According to GGA-PBE, TiSiO₄ (F4̄3m, no. 216) (remark: doubtful) has a theoretical bandgap energy of 4.02 eV.

According to PBE0, FePdAs₂Se₂ (P2₁, no. 4) has a theoretical minimum direct band gap of 1.994 eV.

According to PBE+U, EuCoGa₄ (Cmcm, no. 63) has a total magnetic moment per atom of 1.18 μB/atom.

At the GGA-PBE level, WC-type TaC (P-6m2) shows a near-Fermi-level density of states (DOS, window half-width ≈ 0.2 eV) of 0.839 states/eV per atom and an average Fermi velocity of 3.635 10⁵ m/s.

At the PBE+D3 level, 1T-SnSe₂ (P3̄m1, no. 164) (+1.5% [112̄0] uniaxial strain, lateral dimensions fixed) shows a strain energy Es of 1.820 meV per atom and a uniaxial stress σ (positive in tension) of 1.419 GPa.

At the PW91 level, FeZn13 (C2/m) shows a near-Fermi-level density of states (DOS, window half-width ≈ 0.4 eV) of 0.291 states/eV per atom.

According to GGA-PBEsol, HfSnS₄ (Pc, no. 7) has a calculated density of 5.807 g/cc, an average nearest-neighbor distance ⟨dNN⟩ of 2.541 angstrom, a lattice parameter a of 6.055 angstrom, a length of lattice vector b of 6.429 angstrom, a lattice parameter c of 6.310 angstrom and a conventional-cell β of 97.90 °.

According to r²SCAN, Ge2Ga2Te5 (P-3m1) has a near-Fermi-level density of states (DOS, window half-width ≈ 0.2 eV) of 0.335 states/eV per atom.